AlN (aluminium nitride) (space group P6_3mc), wurtzite structure, under a constant hydrostatic tension of 2 GPa, in tension along [0001], other stresses relaxed, stress and strain counted from the hydrostatic state / DFT-PBEsol / true tensile stress (at 1% tensile strain): 3.15 GPa / true tensile stress (at 2.5% tensile strain): 8.05 GPa / true tensile stress (at 5% tensile strain): 16.3 GPa / true tensile stress (at 7.5% tensile strain): 24.1 GPa / true tensile stress (at 10% tensile strain): 30.9 GPa / true tensile stress (at 12.5% tensile strain): 35.9 GPa